Calculated properties

Calculations on the gas-phase oxidative-addition pathway from PtCl2(CO) + SiHCl3 to PtH(SiCl3)Cl2(CO) with transition-state theory with Eckart tunneling on ωB97M-V//ωB97X-D3(BJ) (remark: this method missed its lab check on rates; overstated, as the saddle lies below the reactants; may be far slower at low pressure; another path may be far faster) yield a log10 of the rate constant in cm³ molecule⁻¹ s⁻¹ (100 °C, high-pressure limit) of -11.2, a log10 of the rate constant in cm³ molecule⁻¹ s⁻¹ (200 °C, high-pressure limit) of -12.1, a log10 of the rate constant in cm³ molecule⁻¹ s⁻¹ (300 °C, high-pressure limit) of -12.7 and a log10 of the rate constant in cm³ molecule⁻¹ s⁻¹ (400 °C, high-pressure limit) of -13.1.
With transition-state theory with Eckart tunneling on PBE0-D3(BJ)//ωB97X-D3(BJ), we obtain for the vapor-phase conversion of SiH3OCH3 and BH3 into SiH4 and BH2OCH3 by exchange of ligands (remark: not checked against measurements; overstated, as the saddle lies below the reactants) a log10 of the rate constant in cm³ molecule⁻¹ s⁻¹ (100 °C, high-pressure limit) of -11.2, a log10 of the rate constant in cm³ molecule⁻¹ s⁻¹ (200 °C, high-pressure limit) of -11.7, a log10 of the rate constant in cm³ molecule⁻¹ s⁻¹ (300 °C, high-pressure limit) of -12.0 and a log10 of the rate constant in cm³ molecule⁻¹ s⁻¹ (400 °C, high-pressure limit) of -12.3.
Calculations on the gas-phase formation of BBr2SiCl3 and SiBrCl3 from BBr3 and Si2Cl6 by silylation with transition-state theory with Eckart tunneling on r2SCAN-D4//ωB97X-D3(BJ) (remark: not checked against measurements) yield a log10 of the rate constant in cm³ molecule⁻¹ s⁻¹ (100 °C, high-pressure limit) of -49.6, a log10 of the rate constant in cm³ molecule⁻¹ s⁻¹ (200 °C, high-pressure limit) of -42.5, a log10 of the rate constant in cm³ molecule⁻¹ s⁻¹ (300 °C, high-pressure limit) of -37.8 and a log10 of the rate constant in cm³ molecule⁻¹ s⁻¹ (400 °C, high-pressure limit) of -34.5.
With transition-state theory with Eckart tunneling on PW6B95-D3(BJ)//ωB97X-D3(BJ), we obtain for the gas-phase oxidative-addition pathway from Ru(CO)3 + GeH4 to RuH(GeH3)(CO)3 (remark: the same calculation in ωB97M-V missed its lab check on rates; in ωB97M-V at 300 °C it's limited by collisions, so only an upper bound; overstated, as the saddle lies below the reactants; may be far slower at low pressure) a log10 of the rate constant in cm³ molecule⁻¹ s⁻¹ (100 °C, high-pressure limit) of -9.5, a log10 of the rate constant in cm³ molecule⁻¹ s⁻¹ (200 °C, high-pressure limit) of -9.5, a log10 of the rate constant in cm³ molecule⁻¹ s⁻¹ (300 °C, high-pressure limit) of -9.4 and a log10 of the rate constant in cm³ molecule⁻¹ s⁻¹ (400 °C, high-pressure limit) of -9.4.
With transition-state theory with Eckart tunneling on r2SCAN-D4//ωB97X-D3(BJ), we obtain for the gas-phase proton-transfer reaction GeCl4 + PH3 → GeCl3PH2 + HCl (remark: the same calculation in ωB97M-V missed its lab check on rates) a log10 of the rate constant in cm³ molecule⁻¹ s⁻¹ (100 °C, high-pressure limit) of -30.5, a log10 of the rate constant in cm³ molecule⁻¹ s⁻¹ (200 °C, high-pressure limit) of -26.8, a log10 of the rate constant in cm³ molecule⁻¹ s⁻¹ (300 °C, high-pressure limit) of -24.3 and a log10 of the rate constant in cm³ molecule⁻¹ s⁻¹ (400 °C, high-pressure limit) of -22.5.
Calculations on the gas-phase protolysis SiH(N(CH3)2)3 + PH3 → CH3N(CH3)SiH(PH2)N(CH3)CH3 + HN(CH3)2 with transition-state theory with Eckart tunneling on ωB97M-V//ωB97X-D3(BJ) (remark: this method missed its lab check on rates) yield a log10 of the rate constant in cm³ molecule⁻¹ s⁻¹ (100 °C, high-pressure limit) of -34.3, a log10 of the rate constant in cm³ molecule⁻¹ s⁻¹ (200 °C, high-pressure limit) of -30.0, a log10 of the rate constant in cm³ molecule⁻¹ s⁻¹ (300 °C, high-pressure limit) of -27.1 and a log10 of the rate constant in cm³ molecule⁻¹ s⁻¹ (400 °C, high-pressure limit) of -25.0.
Calculations on the gas-phase ligand exchange InF3 + Si(CH3)3(N(CH3)2) → In(N(CH3)2)F2 + SiF(CH3)3 with transition-state theory with Eckart tunneling on PW6B95-D3(BJ)//ωB97X-D3(BJ) (remark: not checked against measurements; overstated, as the saddle lies below the reactants) yield a log10 of the rate constant in cm³ molecule⁻¹ s⁻¹ (100 °C, high-pressure limit) of -9.6, a log10 of the rate constant in cm³ molecule⁻¹ s⁻¹ (200 °C, high-pressure limit) of -10.0, a log10 of the rate constant in cm³ molecule⁻¹ s⁻¹ (300 °C, high-pressure limit) of -10.9 and a log10 of the rate constant in cm³ molecule⁻¹ s⁻¹ (400 °C, high-pressure limit) of -11.7.
With transition-state theory with Eckart tunneling on CCSD(T)//ωB97X-D3(BJ), we obtain for the vapor-phase conversion of TiF4 and BBr3 into TiBrF3 and BBr2F by exchange of ligands (remark: not checked against measurements; its basis overbinds saddles with such heavy atoms, so the barrier is probably too low) a log10 of the rate constant in cm³ molecule⁻¹ s⁻¹ (100 °C, high-pressure limit) of -15.8, a log10 of the rate constant in cm³ molecule⁻¹ s⁻¹ (200 °C, high-pressure limit) of -15.4, a log10 of the rate constant in cm³ molecule⁻¹ s⁻¹ (300 °C, high-pressure limit) of -15.1 and a log10 of the rate constant in cm³ molecule⁻¹ s⁻¹ (400 °C, high-pressure limit) of -14.8.
Calculations on the gas-phase formation of Re(SiCl3)Cl4 and HCl from ReCl5 and SiHCl3 by silylation with transition-state theory with Eckart tunneling on ωB97M-V//ωB97X-D3(BJ) (remark: not checked against measurements; strong spin-orbit coupling is left out) yield a log10 of the rate constant in cm³ molecule⁻¹ s⁻¹ (100 °C, high-pressure limit) of -32.1, a log10 of the rate constant in cm³ molecule⁻¹ s⁻¹ (200 °C, high-pressure limit) of -28.4, a log10 of the rate constant in cm³ molecule⁻¹ s⁻¹ (300 °C, high-pressure limit) of -26.0 and a log10 of the rate constant in cm³ molecule⁻¹ s⁻¹ (400 °C, high-pressure limit) of -24.3.
With transition-state theory with Eckart tunneling on r2SCAN-D4//ωB97X-D3(BJ), we obtain for the vapor-phase conversion of Mo(CH2CHCH2)4 and Si2H6 into MoH(CH2CHCH2)3 and CH2CHCH2SiH2SiH3 by exchange of ligands (remark: not checked against measurements; part of the path wasn't followed, so the barrier may be higher) a log10 of the rate constant in cm³ molecule⁻¹ s⁻¹ (100 °C, high-pressure limit) of -31.8, a log10 of the rate constant in cm³ molecule⁻¹ s⁻¹ (200 °C, high-pressure limit) of -28.1, a log10 of the rate constant in cm³ molecule⁻¹ s⁻¹ (300 °C, high-pressure limit) of -25.7 and a log10 of the rate constant in cm³ molecule⁻¹ s⁻¹ (400 °C, high-pressure limit) of -23.9.
Calculations on Cu(Me-amd) + H → Cu(CH3NC(CH2)NCH3) + H2 in the gas phase (Me-amd: N,N'-dimethylacetamidinate) with transition-state theory with Eckart tunneling on PBE0-D3(BJ)//ωB97X-D3(BJ) (remark: not checked against measurements) yield a log10 of the rate constant in cm³ molecule⁻¹ s⁻¹ (100 °C, high-pressure limit) of -13.4, a log10 of the rate constant in cm³ molecule⁻¹ s⁻¹ (200 °C, high-pressure limit) of -12.9, a log10 of the rate constant in cm³ molecule⁻¹ s⁻¹ (300 °C, high-pressure limit) of -12.6 and a log10 of the rate constant in cm³ molecule⁻¹ s⁻¹ (400 °C, high-pressure limit) of -12.3.
With transition-state theory with Eckart tunneling on PW6B95-D3(BJ)//ωB97X-D3(BJ), we obtain for the gas-phase proton-transfer reaction SiClF2CH3 + HF → SiClF3 + CH4 (remark: the same calculation in ωB97M-V missed its lab check on rates) a log10 of the rate constant in cm³ molecule⁻¹ s⁻¹ (100 °C, high-pressure limit) of -34.3, a log10 of the rate constant in cm³ molecule⁻¹ s⁻¹ (200 °C, high-pressure limit) of -30.0, a log10 of the rate constant in cm³ molecule⁻¹ s⁻¹ (300 °C, high-pressure limit) of -27.1 and a log10 of the rate constant in cm³ molecule⁻¹ s⁻¹ (400 °C, high-pressure limit) of -25.0.
Calculations on the gas-phase ligand exchange Si(CH3)3(N(CH3)2) + GeH4 → SiH(CH3)3 + GeH3N(CH3)2 with transition-state theory with Eckart tunneling on PBE0-D3(BJ)//ωB97X-D3(BJ) (remark: not checked against measurements) yield a log10 of the rate constant in cm³ molecule⁻¹ s⁻¹ (100 °C, high-pressure limit) of -37.6, a log10 of the rate constant in cm³ molecule⁻¹ s⁻¹ (200 °C, high-pressure limit) of -32.7, a log10 of the rate constant in cm³ molecule⁻¹ s⁻¹ (300 °C, high-pressure limit) of -29.6 and a log10 of the rate constant in cm³ molecule⁻¹ s⁻¹ (400 °C, high-pressure limit) of -27.3.
Calculations on the gas-phase proton-transfer reaction SiClI(CH3)2 + HI → SiClI2CH3 + CH4 with transition-state theory with Eckart tunneling on PBE0-D3(BJ)//ωB97X-D3(BJ) (remark: the same calculation in ωB97M-V missed its lab check on rates) yield a log10 of the rate constant in cm³ molecule⁻¹ s⁻¹ (100 °C, high-pressure limit) of -37.4, a log10 of the rate constant in cm³ molecule⁻¹ s⁻¹ (200 °C, high-pressure limit) of -32.4, a log10 of the rate constant in cm³ molecule⁻¹ s⁻¹ (300 °C, high-pressure limit) of -29.1 and a log10 of the rate constant in cm³ molecule⁻¹ s⁻¹ (400 °C, high-pressure limit) of -26.8.
With transition-state theory with Eckart tunneling on PW6B95-D3(BJ)//ωB97X-D3(BJ), we obtain for the vapor-phase conversion of MoO2Cl2 and BBr3 into MoO2BrCl and BBr2Cl by exchange of ligands (remark: not checked against measurements) a log10 of the rate constant in cm³ molecule⁻¹ s⁻¹ (100 °C, high-pressure limit) of -19.8, a log10 of the rate constant in cm³ molecule⁻¹ s⁻¹ (200 °C, high-pressure limit) of -18.8, a log10 of the rate constant in cm³ molecule⁻¹ s⁻¹ (300 °C, high-pressure limit) of -18.2 and a log10 of the rate constant in cm³ molecule⁻¹ s⁻¹ (400 °C, high-pressure limit) of -17.7.
Calculations on the gas-phase reaction RuCp2 + SiCl(OSiH3)3 → RuCpCl + Si(OSiH3)3(cyclo[CHCHCHCHCH]) (second reactant: a molecular model of a chloride; surface modeled: silica) with transition-state theory with Eckart tunneling on PW6B95-D3(BJ)//ωB97X-D3(BJ) (remark: not checked against measurements) yield a log10 of the rate constant in cm³ molecule⁻¹ s⁻¹ (100 °C, high-pressure limit) of -46.4, a log10 of the rate constant in cm³ molecule⁻¹ s⁻¹ (200 °C, high-pressure limit) of -40.0, a log10 of the rate constant in cm³ molecule⁻¹ s⁻¹ (300 °C, high-pressure limit) of -35.8 and a log10 of the rate constant in cm³ molecule⁻¹ s⁻¹ (400 °C, high-pressure limit) of -32.8.